Calculated properties

Crystal & System & Functional & Remark & Energy change on moving the solute from a substitutional site in bulk Mo to its most stable site on either fracture surface [eV] \\
\hline
Zn solute at the Σ11 (113)/[1-10] symmetrical tilt grain boundary of bcc Mo & 1 solute atom per 0.99 nm² & r2SCAN & not checked against measurements & -1.60 \\